Within LAK, a 2D sheet of In5GaTe4Se2 (remark: doubtful: it includes the strain energy of another functional's geometry) is found to have an energy of mixing from In5GaSe6 and In5GaTe6 as such sheets of 2.572 meV/atom.